{"formula": "C6H12CaMnO12", "sg": "C2/c", "xc": "r2SCAN+U+rVV10", "CBM effective mass [m₀]": 1.70}
{"formula": "rhombohedral Li₂YInBr₆", "sg": "R3", "xc": "r2SCAN+rVV10", "CBM effective mass [m₀]": 5.30}
{"formula": "monoclinic RbCdMnCl₅", "sg": "C2/c", "xc": "r2SCAN+U+rVV10", "CBM effective mass [m₀]": 0.59}
{"formula": "C10H14N2O4S", "sg": "P-1", "xc": "r2SCAN+rVV10", "CBM effective mass [m₀]": 5.20}
{"formula": "KNaMgO2", "sg": "C2/c", "xc": "r²SCAN", "CBM effective mass [m₀]": 0.41}
{"formula": "orthorhombic Na₂Ge₂S₅", "sg": "Cmcm", "xc": "r²SCAN", "CBM effective mass [m₀]": 1.00}
{"formula": "SnCl4", "sg": "P21/c", "xc": "r2SCAN+rVV10", "CBM effective mass [m₀]": 0.90}
{"formula": "tetragonal Ca₈AuP₅", "sg": "I-4", "xc": "r²SCAN", "CBM effective mass [m₀]": 2.30}
{"formula": "β-dirubidium carbonate", "xc": "r²SCAN", "CBM effective mass [m₀]": 0.59}
{"formula": "triclinic C₉H₁₇CoN₆", "sg": "P-1", "xc": "r2SCAN+rVV10", "CBM effective mass [m₀]": 13.00}
{"formula": "Ba4HfS6", "sg": "R-3c", "xc": "r2SCAN+rVV10", "CBM effective mass [m₀]": 1.60}
{"formula": "monoclinic K₂MnV₄O₁₂", "sg": "P2₁/c", "xc": "r2SCAN+U", "CBM effective mass [m₀]": 4.90}
{"formula": "trigonal DyErAg₂O₄", "sg": "P-3m1", "xc": "r²SCAN", "CBM effective mass [m₀]": 0.60}
{"formula": "K2NaCaCl5", "sg": "Cmc21", "xc": "r2SCAN+rVV10", "CBM effective mass [m₀]": 0.51}
{"formula": "Cs2MgSe2", "sg": "Ibam", "xc": "r2SCAN+rVV10", "CBM effective mass [m₀]": 0.28}
{"formula": "monoclinic CsTlGeO₄", "sg": "P2₁/m", "xc": "r²SCAN", "CBM effective mass [m₀]": 0.45}